Calculated properties

Ru$_4$NbTi$_3$ in No. 123
functional: r2SCAN+SOC
near-Fermi-level density of states (DOS, window half-width ≈ 0.4 eV): 0.541 states/eV per atom

Ta2WMo in P4/mmm, (110) surface, 4.5 Å film
functional: PET-MAD-S 1.6 (machine-learned potential)
surface energy γ: 2.98 J m-2

clinopyroxene FeNaGe$_2$O$_6$
functional: PBEsol
remark: not the ground state
volume: 11.9 Å^3/atom

Ta3W2C5 in Immm, (010) surface, 4.4 Å film
functional: HSE06
near-Fermi-level density of states (DOS, window half-width ≈ 0.2 eV): 0.392 states/eV per atom

MoWSb3 in Cm
functional: PET-MAD-S 1.6 (machine-learned potential)
aggregate shear-wave velocity V$_S$: 2.463 km s⁻¹
elastic-constant Debye temperature T$_D$: 293.0 K

BiLuO$_3$ in No. 62
functional: SevenNet-0+D3(BJ) (machine-learned potential)
remark: without LO-TO splitting
maximum zone-center phonon frequency (no LO-TO splitting): 569 cm⁻¹

Ba$_4$SbTe$_2$Br in No. 139, (100) surface, 3.4 Å thick film
functional: GW (G0W0 from r2SCAN)
calculated E$_{gap}$: 2.79 eV

RuIrCu, (101) film, about 10 Å thick, with Ag for the outermost Cu
functional: PBEsol
mean NN distance: 2.564 Å
thickness t measured between outermost atomic centres: 9.770 Å
substituent–host NN distance in the slab: 2.599 Å

Ga$_4$Rh in No. 114
functional: optB86b-vdW
remark: doubtful: it includes the strain energy of another functional's geometry
E$_f$: -0.29 eV per atom

NiIrTiSc in No. 216, point defect Zn$_{Ni}$, 1 out of 8
functional: r²SCAN
near-Fermi-level density of states (DOS, window half-width ≈ 0.4 eV): 0.827 states/eV per atom

Rh$_2$Mg$_2$Sr in No. 127, neutral point defect v$_{Sr}$, 30-atom simulation cell
functional: r²SCAN
avg. 1NN radial relaxation around the defect (+ outward, − inward): -0.118 Å
max. displacement of host atoms: 0.757 Å

IrTiO$_4$ in No. 31
functional: MACE-MPA-0 (machine-learned potential)
E$_f$: -2.01 eV per atom

TlMoOI$_4$ in No. 5
functional: TASK
remark: not the ground state
hole conductivity effective mass (directional harmonic mean): 0.703 m0
maximum spin magnetic moment on a single atom: 1.021 μ_B

Co$_3$Rh$_3$Ir$_3$VTa$_2$ in No. 2
functional: PBEsol
longitudinal wave velocity of the polycrystalline aggregate: 5.919 km s⁻¹
aggregate shear-wave velocity V$_S$: 3.394 km s⁻¹
elastic-constant Debye temperature T$_D$: 474.5 K

Sn$_4$Ir$_4$Sr$_3$ in No. 121, neutral point defect H$_{i}$, 33-atom simulation cell
functional: vdW-DF-C09
near-Fermi-level density of states (DOS, window half-width ≈ 0.4 eV): 0.436 states/eV per atom

Ba3LaSn2O9 in P-3m1, neutral Ba vacancy (site 1 of 2), 30-atom cell, from the pure elements
functional: r²SCAN
ΔE$_f$: 10.11 eV

Rh$_2$Sc$_3$ in No. 164
functional: HSE06
near-Fermi-level density of states (DOS, window half-width ≈ 0.2 eV): 0.529 states/eV per atom

Ti$_4$N$_3$ in No. 139
functional: r²SCAN
near-Fermi-level density of states (DOS, window half-width ≈ 0.2 eV): 0.530 states/eV per atom

HfCo$_2$Si$_2$ in No. 139, point defect Ir$_{Hf}$, 1 out of 5
functional: LDA
remark: doubtful: it includes the strain energy of another functional's geometry
substitutional energy: 3.49 eV

LaCuO3 in P21/c
functional: r2SCAN+D4
remark: doubtful
conduction-band effective mass: 4.19 m0

Sn2SiGeO6 in C2/m
functional: HSE06+D3(BJ)
remark: doubtful: it includes the strain energy of another functional's geometry
excess enthalpy over a mechanical mixture of Cmcm SnGeO$_3$ and Cmcm SnSiO$_3$: 12.51 meV/atom

ZnAgCr$_4$Se$_8$ in No. 216
functional: MS0
remark: doubtful: it includes the strain energy of another functional's geometry
E$_f$: -0.68 eV per atom

Mg3Zn2In in P4/mmm, (110) surface, 4.6 Å film
functional: PBEsol+D3
remark: doubtful
near-Fermi-level density of states (DOS, window half-width ≈ 0.2 eV): 0.543 states/eV per atom

Sn$_6$Fe$_6$Sc in No. 191, point defect Zn$_{Sn}$ (site 3 of 3), 1 out of 18
functional: r²SCAN
remark: doubtful
substitutional energy: 0.36 eV